{"compound": "orthorhombic ZnMnSe₂", "space_group": "Pmn2₁", "method": "DFT-HSE06", "ΔHf [eV per atom]": -0.96}
{"compound": "Sr2Mo3O5", "space_group": "I4/mmm", "method": "DFT-r2SCAN", "volume [Å³ per atom]": 14.0}
{"compound": "pyrite-type RuO₂", "system": "(211) surface", "method": "DFT-r2SCAN", "specific surface energy [J/m^2]": 1.74}
{"compound": "monoclinic In₂AlAsSe₃", "space_group": "Cm", "method": "r2SCAN+rVV10", "volume [Å³ per atom]": 27.2}
{"compound": "Ag2MoO5", "space_group": "I41/a", "method": "DFT-HSE06", "average altermagnetic splitting ⟨ΔE⟩ from HSE06 [eV]": 0.144}
{"compound": "orthorhombic ScTeI", "space_group": "Pmmn", "method": "DFT-HSE06", "computed smallest direct band-gap energy Eg,dir [eV]": 1.43}
{"compound": "PdHfO4", "space_group": "P21/c", "method": "DFT-r2SCAN", "ΔHf [eV per atom]": -2.05}
{"compound": "tetragonal Sm₂MoMn₃Si₄", "space_group": "P-4m2", "method": "DFT-r2SCAN", "remark": "4f moments left out", "total magnetic moment per atom [μ_B/atom]": 0.19}